Calculated properties

compound; system; functional; remark; result
4H-SiC(11-20) with H on all other sites; reaction H(g) + CH3* → CH4(g) (abstraction by a radical) at a surface Si atom, H adsorbed on a neighbouring C atom, 1.07 nm² slab cell; HSE06-D3(BJ)//r2SCAN+rVV10; not checked against measurements; "reactant adsorption energy (negative if bound) -0.01 eV; E(adsorbed products) − E(separated reactants), before desorption -1.05 eV; ΔE_des of the gaseous product 0.16 eV"
substitutional Ni on Al sites at the RhAl(110)/O-terminated α-quartz SiO2(0001) coincidence interface; one solute per 1.25 nm² of interface, lattice-matched at 10:6 surface cells with a 0° twist, mismatch strain of 0.9% and -1.1% taken up by SiO2; PBEsol; "the same calculation in r2SCAN missed its lab check; an idealized interface, with no sites tried inside the SiO2; the partner has distorted; the conductor would break within itself first; the fracture surfaces are metastable; the bare oxygen-rich face may have a lower form"; change in ideal work of separation per segregant atom, Rice-Wang thermodynamic model, segregant on the RhAl fracture surface (negative if embrittling) -1.07 eV
Sr4Ti3O10 (Ruddlesden-Popper); (001) film clamped to the lattice of LaNiO3, space group Cmce, the ideal Ruddlesden-Popper cell's axes a ≤ b; r2SCAN+rVV10; "not checked against measurements; the Ruddlesden-Popper cell can't hold tilts that may lower it"; "lattice parameter a 3.806 Å; lattice parameter b 3.806 Å; c lattice parameter 28.591 Å; Vf.u. 207.05 Å^3; mean angle subtended at a shared anion by adjacent octahedral cations 171.9 degrees"
the gas-phase dissociation Zr(NCO)(NMe2)3⁻ → Zr(NCO)(NMe2)2 + NMe2⁻; -; ωB97M-V//ωB97X-D3(BJ); not checked against measurements; D(0 K) 3.43 eV
amorphous indium gallium zinc oxide with an atomic ratio of In:Ga:Zn = 1:3:2; Zn atom (bonded to 4 O at 1.94 to 2.10 Å), quenched sample no. 6, free of defects; LAK on r2SCAN geometries; "such values missed their lab check; a learned potential made the glass"; ⁶⁷Zn quadrupole coupling C_Q (eQV_zz/h) 36.2 MHz
amorphous indium gallium zinc oxide with an atomic ratio of In:Ga:Zn = 1:2:1; hydroxyl's O at interstitial H (charge +1); HSE06 ΔSCF on r2SCAN geometries; "a learned potential made the glass; some sites include a lasting rearrangement of the glass"; intersite spread in the chemical shift of the O 1s photoelectron binding energy (1σ, 32 sites) 0.44 eV
F–H bond scission in adsorbed HF on Rh(111) with a F precoverage of 11.9 × 10^14 cm⁻²; slab cell with a surface area of 1.01 nm²; harmonic transition-state theory on optB88-vdW//rev-vdW-DF2; "the same calculation in rev-vdW-DF2 missed its lab check on clean surfaces' barriers; the barrier may be too high, as the path starts above the reactants' lowest state; a lower path, on which other bonds change too, may exist; only an estimate, as no saddle converged"; "log10 of the reverse rate coefficient in s⁻¹ per surface site at 300 °C, for unit coverages of the reacting species 11.4; log10(sr) at 300 °C, with sr the reactive sticking coefficient without blocking by the layer -19.0"
Hf0.5Zr0.5O2:Al,Gd (antipolar Pbca, Al = 6.25% of cations, Gd = 6.25% of cations, compensating V_O = 3.12% of O sites); no applied stress, one SQS realization with cell contents Hf14Zr14Al2Gd2O62; r2SCAN+rVV10; -; "average Bader charge per Al atom 2.60 e; average Bader charge per Hf atom 2.72 e; average Bader charge per Zr atom 2.68 e; average Bader charge per Gd atom 2.21 e; average Bader charge per O atom -1.37 e"
orthorhombic Hf0.5Zr0.5O2(100) on amorphous SiO2; "O vacancy with added N (charge -1; 0.8 Å into the orthorhombic Hf0.5Zr0.5O2 from the interface; nearest its centre are N at 0.0 Å, Zr at 2.0 Å and Hf at 2.0 Å) in a stack"; PBEsol on HSE06 geometries; "atoms' shifts narrowly missed their lab check; one small model of the interface; the alloy is an ordered stand-in"; "defect-induced Zr 3d BE shift in the initial-state approximation (one atom, 2.0 Å from the defect center) -0.72 eV; defect-induced Hf 4f BE shift in the initial-state approximation (one atom, 2.0 Å from the defect center) -0.71 eV; defect-induced Hf 4f BE shift in the initial-state approximation (one atom, 2.6 Å from the defect center) -0.19 eV; initial-state contribution to the defect-induced O 1s binding-energy shift ΔEB of an individual atom 2.7 Å from the defect center (algebraically 3rd highest of 3 distinct shifts at that distance) -0.40 eV; initial-state O 1s core-level shift (CLS) in binding energy due to the defect for a single atom at 2.7 Å from its centre (2nd highest in value of 3 inequivalent sites there) -0.28 eV; defect-induced O 1s BE shift without final-state effects (one atom 2.7 Å from the defect center, maximum signed value of the 3 site types there) -0.21 eV"
polar orthorhombic (Pca21) Hf0.5Zr0.5O2 with Y on 3.12% of the cation sites and H on 1.56% of the anion sites; unstressed, one Zr16Hf15YO63H SQS, uniform polarization inversion, polar → tetragonal → reversed polar; r2SCAN+rVV10; "this method missed its lab check; real films switch at far lower fields"; "intrinsic switching field from the maximum slope of the energy path, forward 12.7 MV/cm; intrinsic Ec from the steepest slope of the path (backward) 12.8 MV/cm"
Si dangling bond (backed by three O) with B in place of the Si near the interface of SiO2 on Si0.5Ge0.5(001) strained to Si; in the amorphous SiO2, 3.2 Å away from interface 2; HISS; "one site in one model; not checked against measurements"; passivation reaction energy (negative if exothermic) exchanging atoms with α-rhombohedral B and Si (Fermi level at mid-gap of Si0.5Ge0.5) -1.00 eV
reactant complex (RC) for the ligand-exchange reaction Nb(CH3)F4 + Al(CH3)3 → Nb(CH3)2F3 + Al(CH3)2F in the gas phase; S = 0; r2SCAN-D4//ωB97X-D3(BJ); not checked against measurements; enthalpy minus the summed enthalpies of the isolated reactants, all at 298 K -44.8 kJ/mol
amorphous In-Ga mixed oxide with a molar In-to-Ga ratio of 1:1; "Ga atom (bonded to 4 O; 3.47 Å from the defect) at an O vacancy (charge 0; the missing O was bonded to 1 In and 2 Ga; nearest metals In at 1.3 Å, Ga at 1.6 Å, In at 3.5 Å, Ga at 3.5 Å and Ga at 3.5 Å)"; LAK on r2SCAN geometries; "such values missed their lab check; a learned potential made the glass; includes a lasting rearrangement of the glass; the sign means little, as η is near 1"; C_Q (e²qQ/h) of ⁷¹Ga -9.9 MHz
β-Si3N4(0001) with NH2 and NH coverages of 6.0 and 6.0 nm⁻²; "etch step (*N)2SiF2 + PF3(g) → (*N)SiF3 + *N(PF2) (PF3 breaking the Si-N back bond; once the site has reacted with 1 HF; the site also has a dative bond to *NH2), A_cell = 1.50 nm²"; transition-state theory on HSE06-D3(BJ)//r2SCAN+rVV10 with a ωB97M-V cluster correction; "r2SCAN+rVV10 missed its lab check on barriers; other bonds change too"; "log₁₀ of the barrier-crossing rate (s⁻¹ per free site) from the gas phase at 25 °C and 1 Torr -32.7; log₁₀ of the barrier-crossing rate (s⁻¹ per free site) from the gas phase at 250 °C and 1 Torr -18.4; log₁₀ of the barrier-crossing rate (s⁻¹ per free site) from the gas phase at 600 °C and 1 Torr -10.6; log10(k/s⁻¹) for barrier crossing from the adsorbed state at 25 °C -28.6; log10(k/s⁻¹) for barrier crossing from the adsorbed state at 250 °C -11.6; log10(k/s⁻¹) for barrier crossing from the adsorbed state at 600 °C -2.5"
sapphire (aluminum(III) oxide); nearest-neighbor Ga_Al–Ga_Al pair, charge -1, spin 1/2, about C1 symmetry, nucleus: Ga with 4 O at 1.98 to 2.27 Å, part of the defect and with the most spin; DD-PBE0 on HSE06 geometries; this charge is never the stable one; "nuclear quadrupole coupling constant (NQCC) of gallium-69 21.9 MHz; Voronoi atomic spin population ρ 0.444 electrons"
amorphous In-Ga-Zn oxide (In:Ga:Zn = 3:2:1); Ga atom (bonded to 4 O at 1.80 to 1.88 Å), defect-free, quenched sample 8; r2SCAN with semicore states; "such values missed their lab check; a learned potential made the glass; the sign means little, as η is near 1"; C_Q (e²qQ/h) of ⁷¹Ga -17.2 MHz